Calculated properties

α-Al2O3 (space group R-3c, no. 167), point defect Rh_i, N↑ − N↓ equivalent to 0 μB at q = -1 and 1 μB at q = -2 by DD-r²SCAN (remark: the same atoms are lower as another defect) -> ΔQ (-1/-2) 3.95 amu^½ Å, max. atomic displacement, -1/-2 0.31 Å